With r2SCAN, we obtain for Ho2BiO2 (space group I4/mmm, no. 139) a n(Ho 5d) per atom summed over filled states of 1.4, a mean energy of the filled holmium 5d states measured from the Fermi level of -4.69 eV, a n(Bi 6s) per atom summed over filled states of 1.8, a mean energy of the filled bismuth 6s states measured from the Fermi level of -10.72 eV, a n(Bi 6p) per atom summed over filled states of 3.7 and a mean energy of the filled bismuth 6p states measured from the Fermi level of -2.10 eV.